First-principles data

Within HISS+SOC, a sheet of BiSb3S3Te3 (Pm) (2 layers) (remark: doubtful) is found to have an IP of 5.27 eV. A (10-10) slab of Zr2CuZn6 (P-3m1, trigonal) (9.3-Å-thick slab) was studied in r²SCAN, where its E_surf equals 1.49 J m⁻². Within r²SCAN, Au5Ag (P-6m2) is found to have a unit-cell parameter a of 2.893 Å and a unit-cell edge length c of 14.54 Å. Within r²SCAN, a (0001) slab of Ir2In3 (P-3m1, trigonal) (11.0-Å-thick slab) is found to have a work function of 4.49 eV. Within HSE06, the (001) surface of SrNi4P2 (P42/mnm) (7.0 Å film) is found to have a calculated band-gap energy of 0.00 eV. Within HSE06, a (010) slab of K2Ni3Se4 (Fddd, orthorhombic) (7.8-Å-thick slab) (remark: doubtful: it includes the strain energy of another functional's geometry) is found to have an E_surf of 0.94 J m⁻². Within r²SCAN, ordered Hf0.5Zr0.5SiO4 (I-4, tetragonal) (remark: doubtful: it includes the strain energy of another functional's geometry) is found to have an enthalpy of formation of -3.43 eV atom⁻¹. Within PBEsol, Ba6PdAg5 (Cmmm) is found to have a cell volume per atom of 31.0 Å³/atom. The point defect Ga_Zn in Ti2Pt3Zn2 (R-3m, rhombohedral) (1 in every 8 substituted) was studied in r²SCAN, where its substitutional energy equals -0.03 eV. A (110) slab of ZrCu2In (Fm-3m, cubic) (9.0-Å-thick slab) was studied in r2SCAN+SOC, where its E_surf equals 1.58 J m⁻². Within WC, the point defect V_La (q = 0) (next to 2 As, 3 S and 1 Se) in ordered La3AsSe0.5S1.5 (C2/m, monoclinic) (supercell size: 36 atoms) is found to have an average DOS within approximately ±0.4 eV of the Fermi level of 0.390 states/eV per atom. Bi substituting for Ge (site 1 of 3) in La2Cu4Ge3As (P4mm) (1 in 9) was studied in r²SCAN, where its substitutional energy equals 0.95 eV.